Computed values

formula & symmetry & method & result \\
\hline
SnP & I4mm & PBEsol & ρ$_{ph}$(300 K) along the most conductive axis 5.59 μΩ-cm; ratio of the largest to the smallest principal resistivity 5.05; ρ$_{ph}$(77 K) from Ziman's resistivity formula 1.01 μΩ-cm; relative temperature coefficient of the electron-phonon resistivity, d(ln ρ)/dT, at 300 K 0.376 % per K; Drude scattering time τ at 300 K 11.5 fs; DFT-PBEsol intraband plasma frequency 7.47 eV \\
Ba2P & R-3m & r2SCAN & ρ$_{ph}$(300 K) along the most conductive axis 12.55 μΩ-cm; ratio of the largest to the smallest principal resistivity 10.19; phonon-limited resistivity at 77 K from the Ziman formula (r2SCAN) 3.43 μΩ-cm; phonon-limited temperature coefficient of resistivity α (r2SCAN, 300 K) 0.351 % per K; Drude momentum relaxation time at T = 300 K calculated with r²SCAN 72.0 fs; unscreened plasma frequency ω$_{p}$ from the r²SCAN functional 1.95 eV \\
LuSiS & P4/nmm & PBEsol & ρ$_{ph}$(300 K) along the most conductive axis 12.16 μΩ-cm; ratio of the largest to the smallest principal resistivity 22.09; ρ$_{ph}$(77 K) from Ziman's resistivity formula 1.73 μΩ-cm; relative temperature coefficient of the electron-phonon resistivity, d(ln ρ)/dT, at 300 K 0.39 % per K; Drude scattering time τ at 300 K 9.5 fs; DFT-PBEsol intraband plasma frequency 5.36 eV \\
LaIr2Si2 & I4/mmm & r2SCAN & ρ$_{ph}$(300 K) along the most conductive axis 8.98 μΩ-cm; ratio of the largest to the smallest principal resistivity 2.80; phonon-limited resistivity at 77 K from the Ziman formula (r2SCAN) 2.26 μΩ-cm; phonon-limited temperature coefficient of resistivity α (r2SCAN, 300 K) 0.38 % per K; Drude momentum relaxation time at T = 300 K calculated with r²SCAN 18.3 fs; unscreened plasma frequency ω$_{p}$ from the r²SCAN functional 4.13 eV \\
lithium palladium platinum hydride Li$_{2}$PdPtH$_{2}$ & P4/mmm & r2SCAN & ρ$_{ph}$(300 K) along the most conductive axis 2.37 μΩ-cm; ratio of the largest to the smallest principal resistivity 2.15; phonon-limited resistivity at 77 K from the Ziman formula (r2SCAN) 0.45 μΩ-cm; phonon-limited temperature coefficient of resistivity α (r2SCAN, 300 K) 0.525 % per K; Drude momentum relaxation time at T = 300 K calculated with r²SCAN 24.7 fs; unscreened plasma frequency ω$_{p}$ from the r²SCAN functional 7.34 eV \\
intermetallic TiPd$_{3}$ & I4/mmm & PBEsol & ρ$_{ph}$(300 K) along the most conductive axis 8.40 μΩ-cm; ratio of the largest to the smallest principal resistivity 4.02; ρ$_{ph}$(77 K) from Ziman's resistivity formula 1.54 μΩ-cm; relative temperature coefficient of the electron-phonon resistivity, d(ln ρ)/dT, at 300 K 0.368 % per K; Drude scattering time τ at 300 K 41.8 fs; DFT-PBEsol intraband plasma frequency 3.23 eV \\
CrB-type niobium monoboride & Cmcm & r2SCAN & ρ$_{ph}$(300 K) along the most conductive axis 8.37 μΩ-cm; ratio of the largest to the smallest principal resistivity 1.53; phonon-limited resistivity at 77 K from the Ziman formula (r2SCAN) 0.62 μΩ-cm; phonon-limited temperature coefficient of resistivity α (r2SCAN, 300 K) 0.455 % per K; Drude momentum relaxation time at T = 300 K calculated with r²SCAN 21.0 fs; unscreened plasma frequency ω$_{p}$ from the r²SCAN functional 4.90 eV \\
Zn2Ir4ReLi & No. 187 & PBEsol & ρ$_{ph}$(300 K) along the most conductive axis 11.31 μΩ-cm; ratio of the largest to the smallest principal resistivity 6.62; ρ$_{ph}$(77 K) from Ziman's resistivity formula 2.59 μΩ-cm; relative temperature coefficient of the electron-phonon resistivity, d(ln ρ)/dT, at 300 K 0.36 % per K; Drude scattering time τ at 300 K 9.4 fs; DFT-PBEsol intraband plasma frequency 5.74 eV \\
intermetallic LiIr & P-6m2 & r2SCAN & ρ$_{ph}$(300 K) along the most conductive axis 6.66 μΩ-cm; ratio of the largest to the smallest principal resistivity 286.08; phonon-limited resistivity at 77 K from the Ziman formula (r2SCAN) 1.76 μΩ-cm; phonon-limited temperature coefficient of resistivity α (r2SCAN, 300 K) 0.354 % per K; Drude momentum relaxation time at T = 300 K calculated with r²SCAN 9.4 fs; unscreened plasma frequency ω$_{p}$ from the r²SCAN functional 7.23 eV \\
TiV4B4P3 & P-6m2 & PBEsol & ρ$_{ph}$(300 K) along the most conductive axis 16.46 μΩ-cm; ratio of the largest to the smallest principal resistivity 1.72; ρ$_{ph}$(77 K) from Ziman's resistivity formula 0.96 μΩ-cm; relative temperature coefficient of the electron-phonon resistivity, d(ln ρ)/dT, at 300 K 0.464 % per K; Drude scattering time τ at 300 K 27.4 fs; DFT-PBEsol intraband plasma frequency 3.05 eV \\
TcSi & P-6m2 & PBEsol & ρ$_{ph}$(300 K) along the most conductive axis 11.43 μΩ-cm; ratio of the largest to the smallest principal resistivity 4.03; resistivity of a square wire of width 8 nm at 300 K 20.0 μΩ-cm \\
LuRhAl5 & P4/mmm & PBEsol & ρ$_{ph}$(300 K) along the most conductive axis 9.45 μΩ-cm; ratio of the largest to the smallest principal resistivity 1.83; ρ$_{ph}$(77 K) from Ziman's resistivity formula 1.39 μΩ-cm; relative temperature coefficient of the electron-phonon resistivity, d(ln ρ)/dT, at 300 K 0.38 % per K; Drude scattering time τ at 300 K 16.6 fs; DFT-PBEsol intraband plasma frequency 5.15 eV \\
intermetallic PdTl & P6/mmm & PBEsol & ρ$_{ph}$(300 K) along the most conductive axis 6.09 μΩ-cm; ratio of the largest to the smallest principal resistivity 6.06; ρ$_{ph}$(77 K) from Ziman's resistivity formula 2.94 μΩ-cm; relative temperature coefficient of the electron-phonon resistivity, d(ln ρ)/dT, at 300 K 0.34 % per K; Drude scattering time τ at 300 K 12.8 fs; DFT-PBEsol intraband plasma frequency 5.28 eV \\
Co2FeGa & Fm-3m & PBEsol & ρ$_{ph}$(300 K) along the most conductive axis 6.09 μΩ-cm; mean spin polarization of the phonon-limited electrical conductivity 89 %; magnitude of the mean spin polarization P of the phonon-limited conductivity 89 %; max. current spin polarization P$_{max}$ over all directions (e–ph scattering only) 89 % \\
ScHfAsTe$_{2}$ & R3m & r2SCAN & ρ$_{ph}$(300 K) along the most conductive axis 55.10 μΩ-cm; ratio of the largest to the smallest principal resistivity 2.66; phonon-limited resistivity at 77 K from the Ziman formula (r2SCAN) 11.46 μΩ-cm; phonon-limited temperature coefficient of resistivity α (r2SCAN, 300 K) 0.36 % per K; Drude momentum relaxation time at T = 300 K calculated with r²SCAN 14.4 fs; unscreened plasma frequency ω$_{p}$ from the r²SCAN functional 2.21 eV \\
niobium molybdenum nitride NbMoN & P4/nmm & PBEsol & ρ$_{ph}$(300 K) along the most conductive axis 9.25 μΩ-cm; ratio of the largest to the smallest principal resistivity 4.53; ρ$_{ph}$(77 K) from Ziman's resistivity formula 1.39 μΩ-cm; relative temperature coefficient of the electron-phonon resistivity, d(ln ρ)/dT, at 300 K 0.40 % per K; Drude scattering time τ at 300 K 12.2 fs; DFT-PBEsol intraband plasma frequency 5.65 eV \\